Simulation summary

low-density amorphous structure of InGaZnO₄ at 5.53 grams per cubic centimetre, Zn atom (bonded to 4 O; 3.46 Å from the defect) at an O vacancy holding one H (charge +1; as H on metal; the missing O was bonded to 1 In, 2 Ga and 1 Zn; nearest metals Ga at 1.7 Å, In at 2.5 Å, Ga at 2.6 Å, Zn at 2.7 Å and Ga at 3.4 Å) / HSE06 on r2SCAN geometries (remark: such values missed their lab check; a learned potential made the glass) / quadrupole coupling C_Q of ⁶⁷Zn 28.4 MHz